Within DD-RSH-CAM, YSeF [C2/m, No. 12] is found to have a calculated energy band gap of 3.11 eV.
chalcopyrite AgAlSe2 [I-42d] was studied in evGW0@PBEsol, where its calculated energy band gap equals 2.35 eV. Measurements on it find a band gap of 2.55 eV (chalcopyrite).
Within HSE, zinc-blende Si₀.₅Ge₀.₅ (-1.2% biaxial strain in the (110) plane) is found to have a calculated energy band gap of 1.00 eV. In experiments on Si0.5Ge0.5 (alloy, amorphous), the optical gap is 1.43 eV (film, hydrogenated a-Si,Ge:H, about 50 at.% Ge, magnetron sputtered, Tauc plot).
BaCaS2 [R-3m] (+1.6% biaxial strain in the (0001) plane) was studied in DD-r2SCANH, where its calculated energy band gap equals 3.80 eV.
ordered W₀.₇₅Mo₀.₂₅Se₀.₅Te₁.₅ [P3m1, No. 156] (+2.4% uniaxial strain along [1-100], other dimensions held) was studied in r²SCAN, where its calculated energy band gap equals 0.24 eV.
Within GGA-PBEsol, antifluorite Mg₂C (+1.5% biaxial strain in the (110) plane) is found to have a calculated energy band gap of 0.61 eV.
Within HSE, Cd₃Zn₃S₂Te₄ [Cm, No. 8] (+1.5% biaxial strain in the (001) plane, other dimensions held) is found to have a calculated energy band gap of 1.03 eV.
Within LDA, chalcopyrite CuBSe2 [I-42d] is found to have a calculated energy band gap of 1.38 eV.
Cu₃PTe₄ [P4̄3m, No. 215] was studied in r2SCAN+SOC, where its calculated energy band gap equals 0.00 eV.
Within HSE, ZnMoO4 [P2/c] is found to have a calculated energy band gap of 3.74 eV. Experimentally, ZnMoO4 (P2/c) has a band gap of 3.22 eV (wolframite).
Within HSE, ZnSiN₂ [P3m1, No. 156] is found to have a calculated energy band gap of 2.07 eV.
Within DD-r2SCANH, Sr₃Ca₃GeO₈ [C2/m, No. 12] is found to have a calculated energy band gap of 4.88 eV.
Within SCAN, Al₃PAsSb [P3m1, No. 156] is found to have a calculated energy band gap of 0.76 eV.
Within optB88-vdW, 1T-PtS₂ [P3̄m1, No. 164] is found to have a calculated energy band gap of 0.58 eV. In the lab, PtS2 (P-3m1) shows a band gap of 0.95 eV (layer-type structure).
Within optB88-vdW, ZrSe2 [R-3m] is found to have a calculated energy band gap of 0.40 eV. As measured, ZrSe2 (P-3m1) has an optical gap of 1.2 eV (nominal composition, actually Se-deficient, optical measurements).
ordered HfS₁.₂₅Te₀.₇₅ [Pm, No. 6] was studied in MVS, where its calculated energy band gap equals 0.22 eV.
Within N12, Ti₃NbIr₂ [Cmmm, No. 65] is found to have a calculated energy band gap of 0.00 eV.
Ga₃AlN₃P [P3m1, No. 156] was studied in LDA, where its calculated energy band gap equals 0.00 eV.
Within optPBE-vdW, LaYPd₂ [P4/mmm, No. 123] (on the lattice of LaYAg2) is found to have a calculated energy band gap of 0.00 eV.
Within r2SCAN+SOC, ZrCuAg [P4/nmm] (on the lattice of ZrPdAg) is found to have a calculated energy band gap of 0.00 eV.
Within HSE, SrNiSi [P4/nmm] (-1% biaxial strain in the (001) plane) is found to have a calculated energy band gap of 0.00 eV.
Ga₂BiSbO₈ [Immm, No. 71] was studied in HSE, where its calculated energy band gap equals 1.76 eV.
Ni₄Zn₃Al [I4/mmm, No. 139] (at 7.5 GPa) was studied in r2SCAN+rVV10, where its calculated energy band gap equals 0.00 eV.
Mg₂BN₂Br [C2/c, No. 15] was studied in WC, where its calculated energy band gap equals 3.18 eV.